DFT results

V3Zn6Al2Ga (C2/m) | WC | density of states within about 0.4 eV of the Fermi energy: 0.415 states/eV per atom